Calculated properties

* Sc5GeS5 (C2/m): PET-OMAD-S (machine-learned potential) bulk modulus B 79 GPa
* wolframite-type InNbO4: DFT (r2SCAN) bulk modulus B 182 GPa; vs observed: bulk modulus = 179 GPa (wolframite)
* CaYAuSn (F-43m): DFT (PBEsol) bulk modulus B 66 GPa
* PtNi2Ga (I-4m2): DFT (PBEsol) bulk modulus B 220 GPa
* SrMgRh4 (F-43m): hybrid DFT (HSE06) bulk modulus B 138 GPa
* Mo3N2 (R-3c): DFT (PBEsol) bulk modulus B 340 GPa
* W3Mo3Al2 (R32): EAM (force field) bulk modulus B 268 GPa
* Mg2Zr2Zn (I4/mmm): DFT (r2SCAN) bulk modulus B 71 GPa
* MoWSb3 (Cm): PET-MAD-S 1.6 (machine-learned potential) bulk modulus B 96 GPa
* Sn5Se6 (C2/m): hybrid DFT (HSE06) bulk modulus B 35 GPa
* Cd4HgS5 (Imm2): Stillinger-Weber (force field) bulk modulus B 62 GPa
* Al5P3As2 (Cm): PET-OMat-S (machine-learned potential) bulk modulus B 76 GPa
* Cs4RhO4 (I4/m): MACE-MPA-0 (machine-learned potential) (remark: not the ground state) bulk modulus B 24 GPa
* NiAgCu2 (I4/mmm): DFT (PBEsol) bulk modulus B 166 GPa
* Y2ScIn3Se6 (C2/m): DFT (PBEsol) bulk modulus B 44 GPa
* Sr5Mg4Zn (P4/mmm): DFT (PBEsol) bulk modulus B 22 GPa
* CaNiAl (Pbcm): DFT (PBEsol) bulk modulus B 67 GPa
* Y3LuSc4In4O2 (Amm2): SevenNet-0 (machine-learned potential) bulk modulus B 75 GPa
* In3GaAl2AsSb5 (P1): MACE-MPA-0 (machine-learned potential) bulk modulus B 46 GPa
* Mg2YSc3Pd6 (I4mm): MACE-MPA-0 (machine-learned potential) bulk modulus B 90 GPa
* Cu4AuSn (C2): PET-OMAD-S (machine-learned potential) bulk modulus B 133 GPa
* Sr3Bi2O (Cmcm): SevenNet-0 (machine-learned potential) bulk modulus B 28 GPa
* La4RuAu3 (Pmm2): DFT (PBEsol) bulk modulus B 75 GPa
* Fe3Ni2Pt4 (Imm2): EAM (force field) bulk modulus B 196 GPa
* Sr5CaZn6 (Cmmm): DFT (PBEsol) bulk modulus B 30 GPa
* Ra2MgF6 (I4/mmm): PET-MAD-S 1.6 (machine-learned potential) bulk modulus B 58 GPa
* AuAlTe2 (I-42d): DFT-LDA bulk modulus B 63 GPa
* Al5AsSb4 (Imm2): MACE-MPA-0 (machine-learned potential) bulk modulus B 55 GPa
* Sc5Co (C2/m): DFT (PBEsol) bulk modulus B 66 GPa
* MnB3 (C2/m): DFT (r2SCAN) bulk modulus B 249 GPa
* zinc-blende BePo (F-43m): PET-MAD-S 1.6 (machine-learned potential) bulk modulus B 48 GPa
* Hf4ZnInC2 (P-6m2): PET-MAD-S 1.6 (machine-learned potential) bulk modulus B 122 GPa